Computed values

| compound | system | theory | remark | ¹⁷O C_Q [MHz] | asymmetry parameter η of the electric field gradient tensor |
|---|---|---|---|---|---|
| InGaZnO₄ with an amorphous structure | O atom (bonded to 1 Ga and 2 Zn; 2.58 Å from the defect) at interstitial H (charge -1; as H on metal; nearest metals Ga at 1.7 Å, Zn at 1.7 Å, Zn at 2.8 Å, Ga at 3.1 Å and Zn at 3.2 Å) | r²SCAN | such values missed their lab check; a learned potential made the glass; usually not the lowest form at this charge | -4.48 | 0.38 |